Simulation summary

Q: What does r²SCAN on r²SCAN+rVV10 geometries give for a substrate-free Hf0.5Zr0.5O2 film with a thickness of 6 cation layers, cut parallel to the (001) plane of the polar Pca21 crystal (H2O coverage of 2 per 26 Å² on each side, polar axis along [001], Hf and Zr on alternating planes, faces identified by the as-cut polarization) (remark: not checked against measurements; the film left that phase as it relaxed, and what it became depends on the search)?
A: The excess energy per surface area (mean of both faces, relative to the crystal and free H2O at 0 K) is -0.201 J/m² and the energy relative to the bulk monoclinic (P21/c) phase and free H2O at 0 K is 0.1 meV per cation.